Computed values

the InAlP2(11-20) surface in P3m1 (4.0 Å film) was studied in PBEsol, where its mean nearest-neighbour distance equals 2.353 angstrom, its film thickness (nucleus to nucleus) equals 2.606 angstrom and its shortest interatomic distance equals 2.308 angstrom.
Within PBEsol, the HfZrC2(100) surface in P4/nmm (9.8 Å film) is found to have a mean nearest-neighbour distance of 2.222 angstrom, a film thickness (nucleus to nucleus) of 8.048 angstrom and a shortest interatomic distance of 2.162 angstrom.
A sheet of AlIn3Se4 in P1 (1 layer) was studied in r2SCAN+D3(BJ), where its mean nearest-neighbour distance equals 2.534 angstrom, its thickness t measured between outermost atomic centres equals 3.393 angstrom, its lattice parameter a equals 5.745 angstrom and its b-axis lattice constant equals 7.914 angstrom.
A (0001) film of Ge3N4 (about 8 Å thick, with As for the outermost N) was studied in PBE, where its mean nearest-neighbour distance equals 1.848 angstrom, its thickness t measured between outermost atomic centres equals 8.998 angstrom and its distance from a substituent to the closest unsubstituted atom of the slab equals 2.489 angstrom.